DFT results

| formula | space group | theory | remark | formation energy from the elements [eV atom⁻¹] | expt. |
|---|---|---|---|---|---|
| TaSi₂ | P6/mmm | PW91 | doubtful: it includes the strain energy of another functional's geometry | 0.08 | TaSi2 (hexagonal, P6222): formation enthalpy = -28.5 kcal/mol (298 K) |
| InBN2 | P3m1 | RPBE | doubtful: it includes the strain energy of another functional's geometry | 0.35 | - |
| SiSn | Pm3̄m | DFT (PBE) | - | 0.48 | - |
| TaTiWC₃ | I4mm | DFT (PBE) | - | -0.52 | - |